a-InGaZnO4 obtained at a quenching rate of 270 K ps⁻¹, O atom (bonded to 1 In, 1 Ga and 2 Zn; 3.43 Å from the defect) at interstitial H (charge +1; as a hydroxyl; nearest metals Ga at 2.4 Å, Zn at 2.4 Å, Zn at 2.6 Å, Zn at 2.9 Å and Zn at 3.2 Å); DFT (r2SCAN) (remark: such values missed their lab check; a learned potential made the glass); C_Q(¹⁷O) -2.01 MHz; asymmetry parameter η of the electric field gradient tensor 0.64